DFT results

We ran hybrid DFT (HSE06) on substitutional hydrogen on an oxygen site (H_O) in amorphous InGaZnO4 (mean over 3 sites with 1 In + 2 Ga + 1 Zn around the site) (remark: a learned potential made the glass; not checked against measurements; in r2SCAN it would probably ionise first at some sites) and found that its minimum barrier for a single hop converting M–H to hydroxyl, q = +1 is 1.46 eV.